| Crystal | Case | Method | Remark | Result |
|---|---|---|---|---|
| isolated slab with 6 metal-atom layers built from bulk P21/c HfO2 in the (-111) orientation | yttrium doping in the second cation plane, 2 Y in place of Hf plus 1 O vacancy per 44 Å², bare surfaces | one-shot HSE06 on r2SCAN+rVV10 orbitals and geometries | not checked against measurements; includes a move of the O vacancy to the surface | dopant solution energy (bixbyite Y2O3 consumed, monoclinic HfO2 formed) 0.277 eV per Y |
| a free-standing (001) film of 6 cation layers cut from polar orthorhombic (Pca21) ZrO2 | polar axis c, 1×2 cell, with 2 × (OH⁻ added on the positive face and H⁺ added on the negative face), doped with 1 Y for Zr and 1 interstitial H per 53 Å² cell, dopants in the middle layers | r2SCAN+rVV10 | not checked against measurements | solution energy for uptake of bixbyite Y2O3 and H2O and release of monoclinic ZrO2 -0.182 eV per Y |
| isolated slab with 6 metal-atom layers built from bulk P21/c Hf0.5Zr0.5O2 in the (-111) orientation | Hf and Zr in alternate planes, 2×1 cell, bare, doped with 2 Y for Hf and 1 O vacancy per 88 Å² cell, dopants in the second cation layer | one-shot HSE06 on r2SCAN+rVV10 orbitals and geometries | not checked against measurements; includes a move of the O vacancy to the surface | dopant solution energy (bixbyite Y2O3 consumed, monoclinic HfO2 formed) 0.446 eV per Y |